compound	case	method	remark	E_segr vs the same defect in bulk NiSi2 (<0 = bound) [eV]
diffusion of the interstitial F along the Σ5 (310)[001] symmetric tilt grain boundary in fluorite NiSi2	-	RPBE	not checked against measurements	-2.13
diffusion of the interstitial O along the coincidence interface of Si-terminated NiSi2(111) with Ta-terminated WC-type TaN(0001)	7:12 supercell match, relative rotation 10.9°, with the strain (-1% and -1%) applied to TaN	r²SCAN	this method missed its lab check; an idealized interface	-1.94
diffusion of the pair of substitutional S and a vacancy on Si sites along the coincidence interface of Si-terminated NiSi2(111) with Si-terminated 3C-SiC(111)	9:13 supercell match, relative rotation 13.9°, with the strain (2.9% and 2.9%) applied to SiC	r²SCAN	this method missed its lab check; an idealized interface	-0.75